tetragonal ordered Ni$_3$Ga$_{0.2}$Al$_{0.8}$ [P4/mmm, no. 123] was studied in DFT (r2SCAN), where its states at the Fermi level per eV per atom of its element (Ni 3d) equals 0.54, its states at the Fermi level per eV per atom of its element (Ga 4s) equals 0.10, its states at the Fermi level per eV per atom of its element (Ga 4p) equals 0.14 and its states at the Fermi level per eV per atom of its element (Al 3p) equals 0.12.
rhombohedral Ca$_3$AuZn$_8$ [R3m, no. 160] was studied in DFT (r2SCAN), where its mean Bader charge (Ca) equals 1.30 e, its mean Bader charge (Au) equals -0.91 e and its mean Bader charge (Zn) equals -0.38 e.